{"formula": "a-In–Ga–Zn–O with cation ratio In:Ga:Zn = 1:3:6", "case": "O atom (neighbours Zn at 1.90 Å (which has 4 O), Zn at 1.92 Å (4 O), Zn at 1.96 Å (4 O), Zn at 2.34 Å (4 O); 2.35 Å from the defect) at an O vacancy (charge 0; the missing O was bonded to 1 Ga and 3 Zn; nearest metals Zn at 1.5 Å, Ga at 1.6 Å, Zn at 2.0 Å, Zn at 2.7 Å and Zn at 3.5 Å)", "xc": "LAK ΔSCF on r2SCAN geometries", "remark": "not checked against measurements; a learned potential made the glass", "O 1s XPS binding energy shift vs. the mean over O atoms in the defect-free film [eV]": -0.13}